Task: estimate the r2SCAN meta-GGA result for NaErO2 in C2/c.
Answer: first moment of the normalized sodium partial phonon density of states 211 1/cm, first moment of the normalized erbium partial phonon density of states 145 1/cm and first moment of the normalized oxygen partial phonon density of states 390 1/cm